DFT results

We ran HISS + transition-state theory with r²SCAN prefactors on H interstitial in amorphous In-Ga-O (In:Ga = 1:1) (180-atom cell, configuration 1) (remark: a learned potential made the glass; the activation energy is too high, to judge by measurements; the highest saddle's energy is only estimated) and found that its log10 of the defect's diffusivity in cm²/s (charge +1, at 100 °C) is -23.4, its log10 of the defect's diffusivity in cm²/s (charge +1, at 200 °C) is -18.6, its log10 of the defect's diffusivity in cm²/s (charge +1, at 300 °C) is -15.5 and its log10 of the defect's diffusivity in cm²/s (charge +1, at 400 °C) is -13.3.
We ran HSE06 (relaxed in HSE06) + transition-state theory with r²SCAN prefactors on O-vacancy defect in low-density a-InGaZnO4 (4.75 g cm⁻³) (168-atom cell, configuration 2) (remark: a learned potential made the glass; not checked against measurements; the highest saddle's energy is only estimated) and found that its log10 of the defect's diffusivity in cm²/s (charge +2, at 100 °C) is -24.5, its log10 of the defect's diffusivity in cm²/s (charge +2, at 200 °C) is -19.5, its log10 of the defect's diffusivity in cm²/s (charge +2, at 300 °C) is -16.2 and its log10 of the defect's diffusivity in cm²/s (charge +2, at 400 °C) is -14.0.
When V_O in a-In-Ga-Zn-O (In:Ga:Zn = 3:1:2) (168-atom cell, configuration 4) is calculated with HISS + transition-state theory with r²SCAN prefactors (remark: a learned potential made the glass; not checked against measurements; corrected for the glass's own relaxation), the log10 of the defect's diffusivity in cm²/s (at 100 °C, Fermi level at the conduction band minimum, with trapping at charge 0) is -27.8, the log10 of the defect's diffusivity in cm²/s (at 200 °C, Fermi level at the conduction band minimum, with trapping at charge 0) is -22.1, the log10 of the defect's diffusivity in cm²/s (at 300 °C, Fermi level at the conduction band minimum, with trapping at charge 0) is -18.3 and the log10 of the defect's diffusivity in cm²/s (at 400 °C, Fermi level at the conduction band minimum, with trapping at charge 0) is -15.7.
When oxygen vacancy in amorphous gallium–zinc oxide (Ga:Zn atomic ratio 2:1) (168-atom cell, configuration 8) is calculated with HSE06 + transition-state theory with r²SCAN prefactors (remark: a learned potential made the glass; not checked against measurements; corrected for the glass's own relaxation), the log10 of the defect's diffusivity in cm²/s (at 100 °C, Fermi level at the conduction band minimum, with trapping at charge 0) is -34.7, the log10 of the defect's diffusivity in cm²/s (at 200 °C, Fermi level at the conduction band minimum, with trapping at charge 0) is -27.6, the log10 of the defect's diffusivity in cm²/s (at 300 °C, Fermi level at the conduction band minimum, with trapping at charge 0) is -23.0 and the log10 of the defect's diffusivity in cm²/s (at 400 °C, Fermi level at the conduction band minimum, with trapping at charge 0) is -19.8.
When oxygen vacancy in amorphous indium–zinc oxide (In:Zn atomic ratio 1:1) (sample mean) is calculated with HISS + transition-state theory with r²SCAN prefactors (remark: a learned potential made the glass; not checked against measurements), the log10 of the defect's diffusivity in cm²/s (charge +2, at 100 °C) is -20.3, the log10 of the defect's diffusivity in cm²/s (charge +2, at 200 °C) is -16.3, the log10 of the defect's diffusivity in cm²/s (charge +2, at 300 °C) is -13.8 and the log10 of the defect's diffusivity in cm²/s (charge +2, at 400 °C) is -12.1.
When a-In-Ga-Zn-O (In:Ga:Zn = 1:1:2) containing an H_i defect (sample mean) is calculated with r²SCAN + transition-state theory (remark: a learned potential made the glass; the activation energy is too high, to judge by measurements), the log10 of the defect's diffusivity in cm²/s (at 100 °C, Fermi level at the conduction band minimum, with trapping at charge -1) is -17.3, the log10 of the defect's diffusivity in cm²/s (at 200 °C, Fermi level at the conduction band minimum, with trapping at charge -1) is -14.0, the log10 of the defect's diffusivity in cm²/s (at 300 °C, Fermi level at the conduction band minimum, with trapping at charge -1) is -11.9 and the log10 of the defect's diffusivity in cm²/s (at 400 °C, Fermi level at the conduction band minimum, with trapping at charge -1) is -10.4.
We ran r²SCAN + transition-state theory on H interstitial in amorphous Ga-Zn-O (Ga:Zn = 1:1) (162-atom cell, configuration 7) (remark: a learned potential made the glass; the activation energy is too high, to judge by measurements) and found that its log10 of the defect's diffusivity in cm²/s (charge +1, at 100 °C) is -18.6, its log10 of the defect's diffusivity in cm²/s (charge +1, at 200 °C) is -15.0, its log10 of the defect's diffusivity in cm²/s (charge +1, at 300 °C) is -12.6 and its log10 of the defect's diffusivity in cm²/s (charge +1, at 400 °C) is -11.0.
When V_O in a-In-Ga-Zn-O (In:Ga:Zn = 1:4:1) (174-atom cell, configuration 7) is calculated with r²SCAN + transition-state theory (remark: a learned potential made the glass; not checked against measurements), the log10 of the defect's diffusivity in cm²/s (at 100 °C, Fermi level at the conduction band minimum, with trapping at charge 0) is -23.5, the log10 of the defect's diffusivity in cm²/s (at 200 °C, Fermi level at the conduction band minimum, with trapping at charge 0) is -19.1, the log10 of the defect's diffusivity in cm²/s (at 300 °C, Fermi level at the conduction band minimum, with trapping at charge 0) is -16.2 and the log10 of the defect's diffusivity in cm²/s (at 400 °C, Fermi level at the conduction band minimum, with trapping at charge 0) is -14.2.
We ran HSE06 + transition-state theory with r²SCAN prefactors on an O vacancy in amorphous In-Ga oxide (In:Ga = 1:5) (180-atom sample no. 2) (remark: a learned potential made the glass; not checked against measurements) and found that its log10 of the defect's diffusivity in cm²/s (charge +2, at 100 °C) is -22.8, its log10 of the defect's diffusivity in cm²/s (charge +2, at 200 °C) is -18.4, its log10 of the defect's diffusivity in cm²/s (charge +2, at 300 °C) is -15.6 and its log10 of the defect's diffusivity in cm²/s (charge +2, at 400 °C) is -13.6.
When oxygen vacancy in amorphous indium–zinc oxide (In:Zn atomic ratio 1:2) (156-atom cell, configuration 1) is calculated with r²SCAN + transition-state theory (remark: a learned potential made the glass; not checked against measurements), the log10 of the defect's diffusivity in cm²/s (charge +2, at 100 °C) is -21.3, the log10 of the defect's diffusivity in cm²/s (charge +2, at 200 °C) is -17.0, the log10 of the defect's diffusivity in cm²/s (charge +2, at 300 °C) is -14.2 and the log10 of the defect's diffusivity in cm²/s (charge +2, at 400 °C) is -12.3.
When interstitial H in amorphous In-Ga-Zn oxide (In:Ga:Zn = 3:2:1) (174-atom sample no. 7) is calculated with DD-PBE0 + transition-state theory with r²SCAN prefactors (remark: a learned potential made the glass; the activation energy is too high, to judge by measurements), the log10 of the defect's diffusivity in cm²/s (charge +1, at 100 °C) is -19.3, the log10 of the defect's diffusivity in cm²/s (charge +1, at 200 °C) is -15.3, the log10 of the defect's diffusivity in cm²/s (charge +1, at 300 °C) is -12.8 and the log10 of the defect's diffusivity in cm²/s (charge +1, at 400 °C) is -11.0.
We ran HSE06 (relaxed in HSE06) + transition-state theory with r²SCAN prefactors on V_O in a-In-Ga-Zn-O (In:Ga:Zn = 5:1:6) (162-atom cell, configuration 7) (remark: a learned potential made the glass; not checked against measurements; the highest saddle's energy is only estimated; corrected for the glass's own relaxation) and found that its log10 of the defect's diffusivity in cm²/s (charge +2, at 100 °C) is -19.0, its log10 of the defect's diffusivity in cm²/s (charge +2, at 200 °C) is -15.3, its log10 of the defect's diffusivity in cm²/s (charge +2, at 300 °C) is -12.9 and its log10 of the defect's diffusivity in cm²/s (charge +2, at 400 °C) is -11.2.
When a-In-Ga-Zn-O (In:Ga:Zn = 2:1:1) containing an H_i defect (171-atom cell, configuration 8) is calculated with HSE06 (relaxed in HSE06) + transition-state theory with r²SCAN prefactors (remark: a learned potential made the glass; the activation energy is too high, to judge by measurements), the log10 of the defect's diffusivity in cm²/s (charge +1, at 100 °C) is -23.1, the log10 of the defect's diffusivity in cm²/s (charge +1, at 200 °C) is -18.6, the log10 of the defect's diffusivity in cm²/s (charge +1, at 300 °C) is -15.6 and the log10 of the defect's diffusivity in cm²/s (charge +1, at 400 °C) is -13.5.
When V_O in a-In-Ga-Zn-O (In:Ga:Zn = 3:1:1) (168-atom cell, configuration 3) is calculated with DD-PBE0 + transition-state theory with r²SCAN prefactors (remark: a learned potential made the glass; not checked against measurements; the highest saddle's energy is only estimated), the log10 of the defect's diffusivity in cm²/s (charge +2, at 100 °C) is -19.9, the log10 of the defect's diffusivity in cm²/s (charge +2, at 200 °C) is -15.8, the log10 of the defect's diffusivity in cm²/s (charge +2, at 300 °C) is -13.2 and the log10 of the defect's diffusivity in cm²/s (charge +2, at 400 °C) is -11.5.
When interstitial H in amorphous In-Ga-Zn oxide (In:Ga:Zn = 2:2:1) (168-atom sample no. 7) is calculated with HISS + transition-state theory with r²SCAN prefactors (remark: a learned potential made the glass; the activation energy is too high, to judge by measurements), the log10 of the defect's diffusivity in cm²/s (charge +1, at 100 °C) is -18.8, the log10 of the defect's diffusivity in cm²/s (charge +1, at 200 °C) is -15.0, the log10 of the defect's diffusivity in cm²/s (charge +1, at 300 °C) is -12.6 and the log10 of the defect's diffusivity in cm²/s (charge +1, at 400 °C) is -10.9.
When interstitial H in amorphous In-Zn oxide (In:Zn = 5:1) (174-atom sample no. 6) is calculated with HSE06 (relaxed in HSE06) + transition-state theory with r²SCAN prefactors (remark: a learned potential made the glass; the activation energy is too high, to judge by measurements), the log10 of the defect's diffusivity in cm²/s (charge +1, at 100 °C) is -18.6, the log10 of the defect's diffusivity in cm²/s (charge +1, at 200 °C) is -14.9, the log10 of the defect's diffusivity in cm²/s (charge +1, at 300 °C) is -12.4 and the log10 of the defect's diffusivity in cm²/s (charge +1, at 400 °C) is -10.7.